According to scalar-relativistic r²SCAN, the Al–Al pair (neutral atoms, isolated) (lowest-energy electronic solution found, interaction potential in units of the bare nucleus–nucleus Coulomb energy) (remark: not checked against measurements) has a V(r)/[Z₁Z₂e²/(4πε₀r)] at a separation of 1.4 Å of 0.00718, a V(r)/[Z₁Z₂e²/(4πε₀r)] at a separation of 1.5 Å of 0.00531, a V(r)/[Z₁Z₂e²/(4πε₀r)] at a separation of 1.6 Å of 0.00371, a V(r)/[Z₁Z₂e²/(4πε₀r)] at a separation of 1.8 Å of 0.00123, a V(r)/[Z₁Z₂e²/(4πε₀r)] at a separation of 2 Å of -0.000345 and a V(r)/[Z₁Z₂e²/(4πε₀r)] at a separation of 2.2 Å of -0.00123.
According to r²SCAN+rVV10, tetragonal (P42/nmc) HfO2 with Ca on 3.12% of the cation sites and compensating vacancies on 1.56% of the O sites (clamped to the polar phase's (111) plane at +2% biaxial strain, in its own lowest orientation, one quasi-random Hf31CaO63 cell) (remark: not checked against measurements; the tetragonal cell is distorted, and is tetragonal only on average) has a minimum pseudocubic lattice parameter of 5.085 Å, a b_pc (a_pc ≤ b_pc ≤ c_pc) of 5.100 Å and a max(a_pc, b_pc, c_pc) of 5.200 Å.
At the transition-state theory on r²SCAN+rVV10 level, the reaction C (second layer) + Ge (top layer) → C (top layer) + Ge (second layer) (direct exchange between the top two layers; the two bonded atoms swap places directly, with no adatom or vacancy to help) on H-passivated Ge(001)-(2×1) (cell cross-section 2.56 nm² parallel to the surface) (remark: not checked against measurements; a structure isn't fully relaxed; the path was followed in a higher electronic state) shows a base-10 logarithm of the barrier-crossing rate constant in s⁻¹ at 300 °C of -9.5, a base-10 logarithm of the barrier-crossing rate constant in s⁻¹ at 400 °C of -6.0 and a base-10 logarithm of the barrier-crossing rate constant in s⁻¹ at 500 °C of -3.5.
At the PBE0-D3(BJ) level, gaseous V(tBu)4 shows a V-C bond length (central atom to ligand) of 2.085 Å, an IAO charge on the central V of 1.22 e and a q_Bader(V), central atom of 1.64 e.
At the (RPA+rSE)@PBEsol//r²SCAN+rVV10 level, the reaction 1/2 F2(g) → F(surface) on initially bare Si0.5Ge0.5(100), with buckled dimers (p(2×2)), after adsorbing 4.9 F per nm² (1.23 nm² cell) (remark: r2SCAN+rVV10 missed its lab check on metals; a rebuilt layer, which a real surface needn't reach; one random arrangement of the alloy) shows a mean ΔE_rxn from zero up to this coverage of -4.38 eV.
At the r²SCAN+rVV10 on rescaled r²SCAN geometries level, oxygen in an interstitial position (O_i) in W (Pm-3n, cubic) (1 bar O2 atmosphere, in the absence of compound formation) (remark: the same calculation in r2SCAN missed its lab check on heats of solution) shows a common logarithm of the equilibrium O-to-host atom ratio in solid solution at 800 °C of -2.8.
At the r²SCAN on HSE06 geometries level, interstitial N in BN (F-43m) (charge +1, spin 1, about D2d symmetry, nucleus: B with 4 N at 1.54 to 1.57 Å, 3.6 Å from the atom with the most spin, mean of 8 alike) (remark: in a test radical the isotropic part was over 25% off the all-electron value) shows a ¹¹B isotropic HFCC of 3.32 MHz and a dipolar hyperfine coupling T of ¹¹B (A∥ = a_iso + 2T) of 0.78 MHz.
According to RPBE, Cl at the Σ9 (221)[1-10] symmetric tilt grain boundary in fcc Cu (1.3 solute atoms per nm²) (remark: the same calculation in r2SCAN missed its lab check) has a strongest-binding-site segregation energy, relative to the most stable site in bulk Cu (negative if bound) of -0.64 eV.
According to r²SCAN+rVV10, a surface Si atom (bonded to H and Si, and to 2 C of the adsorbate; 2.4 Å above the adsorbate-free surface's top heavy atom) beside reacted InMe3 (split into CH3In (on Si) and 2 × CH3 (on Si)) on (2×1)-reconstructed Si(100) surface with each dimer atom capped by one H (areal coverage of 0.85 per square nanometer) (remark: other products may be lower) has a r(Si-H) of 1.49 Å, a silicon–silicon bond length of 2.37 Å and a surface–adsorbate Si–C bond length of 1.87 Å.
According to PBE0-D3(BJ)//ωB97X-D3(BJ), the gas-phase dissociation Zn(NHMe)2 → Zn(NHMe) + NHMe (remark: not checked against measurements) has an energy required to break the bond at T = 0 K of 3.10 eV.
At the DFT (r2SCAN) level, an O atom (bonded to 1 In and 3 Zn; 3.92 Å from the defect) at an O vacancy (charge +2; the missing O was bonded to 1 Ga and 2 Zn; nearest metals Zn at 2.2 Å, Ga at 2.3 Å, Zn at 2.5 Å, Zn at 3.1 Å and Ga at 3.7 Å) in amorphous InGaZnO4 of low density (5.53 g/cm³) (remark: such values missed their lab check; a learned potential made the glass) shows a nuclear quadrupole coupling constant C_Q of ¹⁷O of 1.74 MHz and an electric field gradient asymmetry parameter of 0.56.
According to r²SCAN+rVV10, a T-phase (P4mm) PbTiO3 (001) layer between two grounded Pt (001) contacts (21 cation planes thick, ending in TiO2, fcc Pt strained to fit the film, abrupt single-domain model, planes counted from the interface that the polarization points away from) (remark: not checked against measurements) has a LDOS at E_F (cation plane 1) of 0.052 per eV per cation, a LDOS at E_F (cation plane 2) of 0.0041 per eV per cation, a LDOS at E_F (cation plane 3) of 0.0016 per eV per cation, a LDOS at E_F (cation plane 4) of 7.5e-05 per eV per cation, a LDOS at E_F (cation plane 5) of 3.4e-05 per eV per cation and a LDOS at E_F (cation plane 6) of 3e-06 per eV per cation.